VAlF5(001) surface (space group #71), t_film = 3.8 Å by DFT-HSE06 => magnetization M 0.43 μ_B/atom
AgGa6 (space group #123), Sn-on-Ga substitution (12-fold site), 1-in-24 replacement by r²SCAN+SOC => substitutional energy 0.43 eV
MgTiNi2Sb2 (space group I-42d) by DFT-PBEsol => bulk modulus B 117 GPa
Ti6CO2(001) surface (space group #58), t_film = 4.4 Å by DFT-PBEsol => specific surface energy 2.11 J/m^2
InAl2AsSb2(010) surface (space group #44), t_film = 12.9 Å by DFT-HSE06 => E_vac − E_CBM 4.03 eV
SrMnNiAs2 (space group I-4m2), (100) surface, 8.0 Å film by DFT-r2SCAN => magnetization M 0.62 μ_B/atom
CdZn2Se3, neutral Zn-on-Cd antisite defect in a sheet, 36 atoms/cell by DFT-PBEsol => ionization potential 5.94 eV
SrCaNiZn (space group #160), neutral Zn vacancy, 28 atoms/cell by DFT-r2SCAN => density of states within about 0.4 eV of the Fermi energy 0.643 states/eV per atom